DFT results

- indium gallium zinc oxide (P2/m), F_O-Li_Zn associate, Ga and Zn ordered in rows, charge 0, on the O site with 1 Zn at 1.98 Å and 3 In at 2.15 to 2.17 Å, atom: Li with 4 O at 1.94 to 2.18 Å and 1 F at 2.10 Å, part of the defect: r2SCAN QTAIM atomic charge of Li in the ground state 0.86 e
- hydroxylated monoclinic HfO2(-111) bearing 2.3 μ1-OH, 2.3 bridging OH and 2.3 H2O per nm², etch step *Hf + *OH + HF(g) + HF(g) → *Hf-F + HF(g) + H2O(g) (HF turning OH into H2O, with a second HF as the proton's relay), 1.31 nm² supercell: r²SCAN+rVV10 (remark: the saddle covers only a later part of the step) Bader atomic charge of the reacting oxygen atom in the transition-state structure -1.23 e
- gallium(III) antimonide, Si_Ga center: r²SCAN+rVV10 with HSE06 band edges (remark: this method missed its lab check) highest stable charge q 1 e, lower limit of the stable charge states 0.00 e
- O vacancy with added 2 H near the interface of amorphous Al2O3 on β-Ga2O3(-201), in the amorphous Al2O3, 1.1 Å away from interface 1: r2SCAN (remark: one site in one model; a lower structure may be missing; the passivant doesn't stay bonded at the defect; a nearby site is lower; a lower state of another sort isn't counted; includes a wider rearrangement of the stack; its depth differs with its charge; not checked against measurements) binding energy (positive if bound) relative to 2 free H atoms (Fermi level at the VBM of β-Ga2O3) 7.21 eV
- surface reaction HCOOH_ads → CHOH_ads + O_ads on Mo(110) with 10.7 × 10¹⁴ cm⁻² of preadsorbed F, supercell area of 1.12 nm²: optB88-vdW//rev-vdW-DF2 (remark: the same calculation in rev-vdW-DF2 missed its lab check on clean surfaces' barriers; the layer rearranges into a higher form than its reference, and a lower one may exist; the layer has a lower arrangement that the search missed; the barrier may be far too high, as the top wasn't joined to the reactant; no saddle, as the path falls straight to the products) energy of the highest point on the proposed path relative to the adsorbed reactant 0.42 eV, energy at the proposed path's maximum minus that of the non-interacting adsorbed products 1.50 eV
- Pca2_1 ZrO2 (101) slab in vacuum (8 cation layers), polar axis [001], (1×2) surface cell of 74 Å² with 1 × (OH⁻ adsorbed on the P+ surface, H⁺ on the P− surface): r²SCAN+rVV10 (remark: not checked against measurements; includes the effect of the field from its faces' net charge) surface excess energy per unit area relative to the parent crystal and gaseous H2O at 0 K, averaged over both sides 1.732 J/m^2, excess energy over the bulk monoclinic (P21/c) polymorph and free H2O molecules at 0 K 535.7 meV per cation, total-energy change per pair of compensating surface charges, relative to the bare film, with H2O consumed (negative if favored) -3.809 eV
- wurtzite Al0.67Sc0.33N with Ga on 8.33% of the cation sites, (0001) film at +1% biaxial strain, one quasi-random Al28Sc16Ga4N48 cell, lowest unconstrained path found for polarization reversal in 48 formula units: LDA (remark: not checked against measurements) ferroelectric switching barrier 56.8 meV per formula unit
- F/NH-terminated β-Si3N4(0001) (6.0 F/nm², 6.0 NH/nm²), etch step (*N)2(*NH)SiF + CH3F(g) → (*N)2SiF2 + *NH(CH3) (CH3F breaking the Si-N back bond (to *NH)), cell area 1.50 nm²: HSE06-D3(BJ)//r²SCAN+rVV10 (remark: not checked against measurements) binding energy of the reactant to the surface (negative if bound) -0.32 eV, reaction energy ΔE_r (product relative to isolated reactants) 2.12 eV